Computed values

crystal; space group; case; theory; remark; result
gaseous Cu(MeCp)2⁻; -; singlet, anion of: bis(methylcyclopentadienyl)copper; ωB97X-D3(BJ); -; "shortest central atom–ligand distance d(Cu–C) 2.068 angstrom; maximum Cu–C distance (central atom to ligand) 3.028 angstrom; MeCp-Cu-MeCp angle 140 degrees"
alpha-Al2O3; R-3c; F on the O site neighboring F on the O site, charge -1, spin 1/2, about C1 symmetry, nucleus: Al with 5 O at 1.84 to 2.06 Å, 2.61 Å from the atom with the most spin; PBEsol on HSE06 geometries; this charge is never the stable one; "²⁷Al CQ -7.99 MHz; spin-up minus spin-down electron count in the atom's Voronoi cell 0.191 electrons"
adsorbate-free Ti(0001); -; "O atom (in CO; bonded to C, and to 3 Ti of the surface) of the adsorbed product of the step CoCp(CO)2 → Co(C5H5)(CO)* + CO*, coverage 0.84 per nm²"; r2SCAN ΔSCF on r2SCAN+rVV10 geometries; "its lab check passed, but had no case like this; the product may have lower forms"; O 1s core-level binding energy relative to EF (calibrated against one experimental peak) 532.39 eV
a-Ta2O5 functionalized with OH at 4.7 groups/nm²; -; Mo atom (bonded to 2 O and 2 Cl, and to 2 O of the surface) of intact adsorbed MoO2Cl2, coverage 0.79 per nm²; PBEsol ΔSCF on r2SCAN+rVV10 geometries; "not checked against measurements; one small patch, and a learned potential made the glass; the surface is metastable, as it has a lower form; less sure, as electrons probably drifted into a level that the hole pulls down; less sure for a transition metal in a compound"; Mo 3d5/2 XPS chemical shift vs. Mo bonded to 2 O and 2 Cl in MoO2Cl2 vapor -2.24 eV
wurtzite AlN; P63mc; O on N's site next to Si on Al's site, charge -1, spin 1/2, about Cs symmetry, nucleus: N with 4 Al at 1.88 to 1.90 Å, 3.62 Å from the atom with the most spin, mean of 2 alike; HSE06; -; "¹⁴N HFC principal value Aii (lowest in magnitude) 16.5 MHz; ¹⁴N principal hyperfine coupling constant (middle by magnitude) 16.6 MHz; ¹⁴N HFC tensor principal value of greatest magnitude 20.2 MHz; core spin-polarisation contribution to the ¹⁴N Fermi contact term -0.80 MHz"
elementary step Ru(CH2CHCHCH2)(CO)3* → Ru(CH2CHCHCH)(CO)3* + H* on H-covered Ru(0001) with 10.1 preadsorbed H atoms per nm²; -; 1.59 nm² cell; harmonic transition-state theory on optB88-vdW//rev-vdW-DF2; "the same calculation in rev-vdW-DF2 missed its lab check on clean surfaces' barriers; a ligand is bound by another atom than usual; the search may have missed a lower arrangement of the layer; may be too fast, as any rise to the separated fragments isn't counted"; "log10 kf(200 °C) in s⁻¹ 7.4; log10 kf(300 °C) in s⁻¹ 8.4; log10 kf(400 °C) in s⁻¹ 9.1"
reaction [Zr(OH)2(H2O)6]²⁺ + C6H6O ⇌ [Zr(C6H5O)(OH)(H2O)6]²⁺ + H2O in aqueous solution; -; ligand, in any protonation state: phenolate; ωB97M-V/SMD//B3LYP-D4 with no outer waters; not checked against measurements, and ωB97M-V/SMD's mean absolute error on binding constants is 9.3 log units; "common logarithm of the reaction equilibrium constant at 25 °C 1.0; standard Gibbs free energy of reaction at 25 °C -6.0 kJ mol⁻¹"
Si0.5Ge0.5(100)-(2×1):Cl (one Cl per dimer atom); -; "etch step (*Ge)GeCl3 + *Si-Cl → *Ge-*Si + GeCl4(g), where the two that stay were already bonded before the step (GeCl4 leaving, with a neighbour's Cl; once the site has reacted with 2 HCl), at the Ge that starts bonded to Cl at 2.15, Cl at 2.15, Cl at 2.16 and Ge at 2.49 Å, whose 2.49 Å bond breaks, 1.22 nm² cell"; r2SCAN+rVV10; "includes the strain of a crowded layer; one random arrangement of the alloy"; "difference in outward supercell dipole between the transition state and the starting surface (TS minus surface) 0.44 e Å; Hirshfeld charge on the reacting Si atom at the transition state 0.06 e; Hirshfeld charge on the reacting Cl atom at the transition state 0.03 e"